DFT results

1. NiFe2S3 (space group R-3c), j: 1.0, double counting: fixed, bands: r2scan, kelvin: 600: r2SCAN+DMFT at 600 K with J = 1 eV and a fixed double counting magnetic-ion share of the DMFT DOS at the gap edge where that share is smaller (0 if gapless or if a wide band sets the gap) 0.00 %
2. CoSn4 (space group Ccce): r²SCAN calculated band gap Eg 0.00 eV
3. RhTi4N3 (space group R-3m): r²SCAN E_f -1.60 eV atom⁻¹
4. ZrGaSi2 (space group Cmcm): r²SCAN average volume per atom 17.1 Å^3/atom
5. Hf2Sn4Ta2O13 (space group P1): r²SCAN density 7.56 g/cm³, E_coh 6.36 eV atom⁻¹
6. YMoO3 (space group Pnma): DFT (HSE06) Eg (HSE06 starting point for G₀W₀) 2.86 eV
7. Ca2RuH6 (space group Fm-3m): r²SCAN density 3.35 g/cm³, energy above the convex hull of competing phases -265 meV atom⁻¹, E_coh 3.43 eV atom⁻¹; vs measured: density = 3.32 g/cm³ (fluorite-type metal lattice)
8. HfInGa2 (space group P4/mmm): r²SCAN average volume per atom 18.7 Å^3/atom
9. TiNbSn2 (space group Pmm2): r²SCAN average volume per atom 20.2 Å^3/atom
10. MgAuScSiS4 (space group P1): r2SCAN+rVV10 average volume per atom 20.3 Å^3/atom
11. Ba2SiSb6 (space group C2/m): r²SCAN average volume per atom 34.5 Å^3/atom
12. GaNbO4 (space group C2/m): r²SCAN density 5.04 g/cm³, energy above the convex hull of competing phases -11 meV atom⁻¹, E_coh 6.00 eV atom⁻¹
13. Zn2MoTc2N6 (space group P1): r²SCAN shear modulus 83 GPa, modulus of elasticity in tension 222 GPa
14. MgNiFe2Mo2O8 (space group C2/m): r2SCAN+U stabilization energy of the most stable spin configuration found, collinear or not, relative to the trial's own configuration 10.4 meV per magnetic atom, energy gain of noncollinear order at fixed geometry 3.4 meV per magnetic atom, relative spin angle θ for the closest neighbors that are not collinear 53 deg, stabilisation energy of non-collinear magnetic order with respect to the lowest-energy collinear order 10.4 meV per magnetic atom, energy lowering from the most stable planar or collinear to a non-coplanar spin structure 0.0 meV per magnetic atom, stabilization energy of the lowest collinear or noncollinear state relative to the ferromagnet 224 meV per magnetic atom
15. TiMnGe (space group P-62m), (10-11) surface plane: r²SCAN surface energy σ 1.91 J/m2
16. PAt3O4 (space group P4/nmm): r2SCAN+rVV10 average volume per atom 28.1 Å^3/atom
17. Fe8Ti3O18 (space group C2/m): LDA+U, by the generalised Bloch theorem E(lowest collinear) − E(spin spiral) via the generalized Bloch theorem 9.7 meV per magnetic atom, spin-spiral period from the generalized Bloch theorem 12 Å
18. Zn3GaN3 (space group P63/mmc): r²SCAN E_f -0.10 eV atom⁻¹
19. ScZrS2 (space group P63/mmc): r2SCAN+rVV10 calculated band gap Eg 0.00 eV
20. LiLa2YHfTiO9 (space group P-1), (10-2) surface: r²SCAN surface energy σ 1.28 J/m2
21. BiRuTaO7 (space group P-1): r2SCAN+rVV10 E_f -1.78 eV atom⁻¹
22. Tl5PbSi3 (space group P-3m1): r²SCAN average volume per atom 27.7 Å^3/atom
23. YThCo2 (space group I41md): r²SCAN shear modulus 31 GPa, modulus of elasticity in tension 82 GPa
24. AsTeF (space group P21): r2SCAN+rVV10 E_f -1.00 eV atom⁻¹